Computed values

We ran r²SCAN + harmonic transition-state theory on Bᵢ diffusion in Pd₂Si (space group No. 189) (direction of maximum diffusivity, only weakly anisotropic, in 1 bar B₂H₆ + 1 bar H₂, extrapolated from the dilute limit ignoring compound formation) (remark: not checked against measurements; beyond the dilute limit, so only a formal value) and found that its log10 permeability in atoms/(m·s) at 400 °C is 11.4 and its log10 permeability in atoms/(m·s) at 800 °C is 17.7.

When He migration by the interstitial mechanism in VSi2 (space group P6222) (in the fastest direction, along [001], under 1 bar of He, as if the solution stayed dilute and no compound formed) is calculated with RPBE + harmonic transition-state theory on rescaled r²SCAN geometries and vibrations (remark: not checked against measurements; rough, as the barrier is comparable to kT; reaching this path from the most stable site may cost more), the log10 permeability in atoms/(m·s) at 100 °C is -55.7, the log10 permeability in atoms/(m·s) at 400 °C is -23.7 and the log10 permeability in atoms/(m·s) at 800 °C is -8.8.

We ran RPBE + harmonic transition-state theory on rescaled r²SCAN geometries and vibrations on B migration by the interstitial mechanism in V (space group Im-3m) (under 1 bar each of B2H6 and H2, as if the solution stayed dilute and no compound formed) (remark: the same calculation in r2SCAN missed its lab check on diffusivities; run without spin, though r2SCAN would give the crystal moments; beyond the dilute limit, so only a formal value) and found that its log10 permeability in atoms/(m·s) at 100 °C is 19.1, its log10 permeability in atoms/(m·s) at 400 °C is 23.2 and its log10 permeability in atoms/(m·s) at 800 °C is 25.2.

When Hᵢ diffusion in Ti₃SiC₂ (space group No. 194) (without tunneling correction, along the fastest diffusion direction, parallel to the (001) plane, p(H₂) = 1 bar, dilute-solution approximation, compound formation ignored) is calculated with PBEsol + harmonic transition-state theory on rescaled r²SCAN geometries and vibrations (remark: not checked against measurements), the log10 permeability in atoms/(m·s) at 100 °C is 11.7, the log10 permeability in atoms/(m·s) at 400 °C is 14.9 and the log10 permeability in atoms/(m·s) at 800 °C is 16.5.

We ran RPBE + harmonic transition-state theory on rescaled r²SCAN geometries and vibrations on Clᵢ diffusion in Hf (space group No. 194) (in the (001) plane, along the fastest direction, HCl and H₂ at 1 bar each, hypothetical dilute solid solution with no compound phases) (remark: not checked against measurements) and found that its log10 permeability in atoms/(m·s) at 100 °C is -19.8, its log10 permeability in atoms/(m·s) at 400 °C is -3.2 and its log10 permeability in atoms/(m·s) at 800 °C is 4.6.

We ran r²SCAN + harmonic transition-state theory on Clᵢ diffusion in Mo₃Si (space group No. 223) (p(Cl₂) = 1 bar, dilute-solution approximation, compound formation neglected) (remark: not checked against measurements; one hop wasn't confirmed by a DFT saddle, so a barrier may be higher) and found that its log10 permeability in atoms/(m·s) at 100 °C is -90.1, its log10 permeability in atoms/(m·s) at 400 °C is -42.2 and its log10 permeability in atoms/(m·s) at 800 °C is -20.0.

When Clᵢ diffusion in Ag (space group No. 225) (p(Cl₂) = 1 bar, dilute-solution approximation, compound formation neglected) is calculated with r²SCAN+rVV10 + harmonic transition-state theory on rescaled r²SCAN geometries and vibrations (remark: not checked against measurements), the log10 permeability in atoms/(m·s) at 100 °C is -14.1, the log10 permeability in atoms/(m·s) at 400 °C is 0.2 and the log10 permeability in atoms/(m·s) at 800 °C is 6.9.

We ran PBEsol + harmonic transition-state theory on rescaled r²SCAN geometries and vibrations on Nᵢ diffusion in NbC (space group No. 225) (in 1 bar NH₃ + 1 bar H₂, dilute limit assumed, compound phases excluded) (remark: not checked against measurements; the defect's cell may have distorted, which slightly raises its energy; the barrier differs much at the rougher settings that chose the path) and found that its log10 permeability in atoms/(m·s) at 100 °C is -50.7, its log10 permeability in atoms/(m·s) at 400 °C is -17.4 and its log10 permeability in atoms/(m·s) at 800 °C is -1.8.